DFT results

cubic Ga7AlAs8 (F-43m, No. 216), argon interstitial (Ar_i), an ordered alloy / DD-RSH-CAM / distance from the Ar atom to its nearest neighbour, Al (charge 0): 2.54 Å